DFT results

Q: What does DFT (r2SCAN) give for ZrVGa [I4/mmm] (remark: without LO-TO splitting)?
A: The highest Γ-point phonon frequency is 267 1/cm.

Task: estimate the CHGNet 0.3.0 (machine-learned potential) result for Ba₂Sc₂O₅ [P4/mmm] (at 9 GPa).
Answer: wavenumber of the lowest-lying optical phonon at the Brillouin zone centre (negative if imaginary) 86.13 1/cm

Q: What does hybrid DFT (HSE06) give for L12 MnNi₃ (+0.8% biaxial strain in the (001) plane)?
A: The calculated Eg is 0.00 eV.
Experimentally, unstrained MnNi3 (ordered fcc, Pm-3m) has a band gap of 0 eV (metallic, no gap).

Q: What does PET-MAD-S 1.6+D3(BJ) (machine-learned potential) give for YScF₆ [Fm-3m]?
A: The average volume per atom is 18.3 Å^3/atom.

Q: What does TASK give for B₇N₅Sb₂ [I-4m2]?
A: The mean density of states in a window of roughly ±0.4 eV centred on EF is 0.142 states/eV per atom.

Q: What does DFT (r2SCAN) give for CaZnW2O8 [I-4]?
A: The mean high-frequency relative permittivity is 4.155, the directionally averaged long-wavelength refractive index is 2.038 and the extraordinary minus ordinary refractive index is -0.002.

Q: What does HISS give for CV2 [P-3m1] (+2.4% uniaxial strain along [11-20], other dimensions held)?
A: The mean density of states in a window of roughly ±0.2 eV centred on EF is 0.254 states/eV per atom, the mean carrier speed at the Fermi energy is 3.075 10⁵ m/s, the E(ε) − E(0) is 8.676 meV per atom and the uniaxial tensile stress (negative in compression) is 10.97 GPa.

Q: What does DFT (r2SCAN) give for YAuOS [Cmme]?
A: The calculated Eg is 0.79 eV.